Computed values

According to EV93, neutral Zn on the Cu site (Zn_Cu) (next to 6 Cu, 5 La and 1 Zn) in ZnCu8La3 (P3m1) (calculated in a cell of 36 atoms) has a density of states within about 0.4 eV of the Fermi level of 0.574 states/eV per atom.

At the GAM level, Ir substituting for Ru in V2MoRu (P4/mmm) (1 in 8) shows a density of states within about 0.4 eV of the Fermi level of 0.700 states/eV per atom.

At the BLYP level, Pd2PtHfTe8 (P3m1) shows a density of states within about 0.4 eV of the Fermi level of 0.427 states/eV per atom.

According to HSE, GaZn2Nb (P4/mmm) has a density of states within about 0.4 eV of the Fermi level of 0.178 states/eV per atom.